RPBE//r2SCAN+rVV10 gives the etch step *GaBr2 + HBr(g) → *GaBr2-Br + H (on 1 O) (HBr splitting its H-Br bond; once the site has reacted with 2 HBr) on pristine (010) facet of β-phase Ga2O3 (1.37 nm² cell) (remark: not checked against measurements; other bonds change too; the surface is metastable, as it has a lower form) a reaction energy (from the separated reactants to the product) of -1.06 eV.
r2SCAN+rVV10 gives the band of the O-H stretch of hydrogen-bonded OH bonded to Si (the higher in wavenumber of 2 such; one mode per cell) at the reacting site before the step Ta-O-H* + HfCl4 → Ta-O-HfCl3* + HCl (earlier: TaCl5 binds at O-H and loses Cl as HCl, then H2O replaces the grafted group's Cl with OH, releasing HCl (four times)) on α-cristobalite SiO2(101) with 4.9 single silanols per nm² (1.6 nm² cell) a mean length of the stretching bonds of 0.972 Å, a Cartesian force constant between the bond's two atoms (along the bond) of 45.3 eV/Å² and a hydrogen-bond length from H to O of 2.16 Å.
optB88-vdW//rev-vdW-DF2 predicts that the reaction ZrCp2Cl2* → ZrCpCl2* + (Cp)* on Si-terminated ZrSi2(021) (axes c < a < b) (remark: this method puts whole depositions too far uphill) has a reaction energy (each species adsorbed separately) of -0.80 eV.
r2SCAN gives interfacial P at coincident Ir(111)/w-AlN(000-1) (N-terminated) (one solute atom per 0.77 nm², matched at 4:3 surface cells, rotated by 30°, AlN strained by 1% and 1%) (remark: not checked against measurements; an idealized interface, with no sites tried inside the AlN) a segregation energy from a substitutional site in bulk Ir (negative if bound) (most stable site) of -2.49 eV.
PBEsol on r2SCAN geometries gives Sb on Hf's site in Hf (P63/mmc) (remark: not checked against measurements) a solution energy (against bulk Sb) of -1.02 eV.
r2SCAN gives S at the coincidence interface of Ru(0001) with N-terminated TiN(111) (one solute atom per 1.01 nm², matched at 16:13 surface cells, rotated by 13.9°, TiN strained by 0.3% and 0.3%) (remark: not checked against measurements; an idealized interface, with no sites tried inside the TiN) a segregation energy from a substitutional site in bulk Ru (negative if bound) (most stable site) of -1.88 eV.
PBE0-D3(BJ)//ωB97X-D3(BJ) predicts that the gas-phase insertion MoCp2Cl2 + SiH2 → Mo(SiH2Cl)Cp2Cl (remark: the same calculation in ωB97M-V missed its lab check on transition metals' reaction enthalpies) has a reaction enthalpy at 298 K of -352.4 kJ/mol.
r2SCAN gives a freestanding [110]-oriented nanowire, 1.01 nm in diameter, of ScAl (Pm-3m, No. 221) (20 atoms per repeat, as Al10Sc10, 300 K, current along the wire) (remark: not checked against measurements; magnetic here, unlike the bulk, perhaps spuriously; gapped, so only thermal carriers conduct and the value is very unsure) a ballistic conductance of 0.254 G₀, a ballistic conductance per cross-sectional area of 0.0245 ×10¹⁵ S/m², a ratio to the bulk's ballistic conductance per area of 0.0633 and a ratio to the bulk's conductivity (at the same constant relaxation time) of 0.0171.
harmonic transition-state theory on rev-vdW-DF2 gives the reaction TiCpCl3* → TiCpCl2* + Cl* on Si-terminated C54-TiSi2(111) precovered with 8.8 Cl per nm² (1.36 nm² cell) (remark: this method missed its lab check on clean surfaces' barriers; the layer has a lower arrangement that the search missed; the surface itself rearranges; counts from the reactant's rearranged layer; the top may be too high, as its layer is in a higher form than the reactant's; the search may have missed a lower arrangement of the layer; may include a further rebuilding of the surface; no saddle, and the path may rise further; may be too fast, as any rise to the separated fragments isn't counted) a log10 of the reaction probability per collision from the gas (300 °C, if the layer doesn't block it) of -18.3.
transition-state theory on HSE06-D3(BJ)//r2SCAN+rVV10 predicts that the ligand transfer F* + Hacac → acac* + HF, which hands acac to the added Hf atom (originally bonded to 6 F) on (100) HfF4 with one additional HfF4 unit (1.52 nm² cell) (remark: r2SCAN+rVV10 missed its lab check on barriers; a higher saddle may lie on the way; a lower path may exist) has a log10 of the rate constant of crossing the barrier in s⁻¹ (from the adsorbed state, 150 °C) of -6.9, a log10 of the rate constant of crossing the barrier in s⁻¹ (from the adsorbed state, 250 °C) of -3.1 and a log10 of the rate constant of crossing the barrier in s⁻¹ (from the adsorbed state, 350 °C) of -0.5.
ωB97M-V//r2SCAN+rVV10 gives the etch step (*C)CH3 + H(g) → *C• + CH4(g) (H• breaking the last C-C back bond; once the site has reacted with 2 H2) on diamond(100)-(2×1) with H on both atoms of every dimer, one each (1.01 nm² cell) (remark: not checked against measurements) an adsorption energy before reaction (negative if bound) of 0.04 eV, a reaction energy (from the separated reactants to the separated products) of -3.65 eV, a reaction energy (from the separated reactants to the adsorbed products, before desorption) of -3.84 eV and a desorption energy of the gaseous product of 0.19 eV.
HSE06 gives the Ni_Al defect in normal spinel MgAl2O4 (remark: this method missed its lab check on levels) an emission width at 300 K (electron capture at charge 0) of 0.85 eV.
PBEsol on HSE06 geometries gives the (Cd_Ga + S_N) complex in GaN (charge +1, spin 1/2, about C1 symmetry, nucleus: Ga with 4 N at 1.93 to 1.95 Å, 1.95 Å from the atom with the most spin, the lower in isotropic coupling's size of 2 such) (remark: the isotropic part lacks core polarization) an isotropic ⁶⁹Ga hyperfine coupling a of -35.0 MHz and an axial ⁶⁹Ga hyperfine coupling b (A∥ = a + 2b) of 1.48 MHz.
optB88-vdW//rev-vdW-DF2 gives ligand loss from Al(N(CH3)2)2F* to give Al(N(CH3)2)F* and N(CH3)2* on aluminum/ruthenium-terminated RuAl(110) (remark: the same calculation in rev-vdW-DF2 missed its lab check) an activation barrier from the adsorbed reactant of 0.59 eV and an energy of the transition state relative to the gas-phase reactant of -2.30 eV.
rev-vdW-DF2 predicts that SiF3N(CH3)2 adsorbed on Si/Ti-terminated Ti5Si3(0001) (remark: the program warned about an electronic state) has a zero-point energy change on adsorption of 0.01 eV, a net Bader charge on the adsorbate of -1.13 e, a work function change on adsorption (one adsorbate per 1.44 nm²) of 0.04 eV and a highest harmonic wavenumber of the adsorbate of 3044 cm-1.
PBEsol on r2SCAN+rVV10 geometries gives a wurtzite Al0.67Sc0.33N(0001) thin-film capacitor with its top and bottom Mo(110) electrodes shorted together (8 cation planes thick, ordered alloy with zigzag chains of the rarer cation, bcc Mo strained to fit the film, abrupt single-domain model, with 1/3 H added for each outermost cation at its top interface, at the bottom electrode) (remark: the same calculation in r2SCAN+rVV10 missed its lab check; includes any change in the interface's bonding) a change in the electron barrier on polarization switching (pointing away from the electrode minus toward it) of -0.30 eV.